DFT results

hexagonal MnCrN2 (space group P63/mmc) by r2SCAN -> interband ε2 (3 eV) 13, interband ε2 (5 eV) 11